Compound; System; Theory; Remark; E_seg relative to the most stable bulk Rh site (negative = bound) [eV]
lateral S diffusion within the coincidence-lattice interface of Rh(111) on N-terminated TiN(111); surface cell ratio 16:13, misorientation 13.9°, ε1 = -0.4% and ε2 = -0.4% in TiN; r2SCAN; "this method missed its lab check; an idealized interface"; -1.29
Pb diffusion along the Σ11 (113)[1-10] symmetric tilt grain boundary in fcc Rh; -; RPBE; the same calculation in r2SCAN missed its lab check; -0.46
Au diffusion along the coincidence interface of Rh(111) with O-terminated α-quartz SiO2(0001); surface cell ratio 13:4, misorientation 13.9°, ε1 = -1.5% and ε2 = -1.5% in SiO2; PBEsol; "the same calculation in r2SCAN missed its lab check; an idealized interface"; -0.85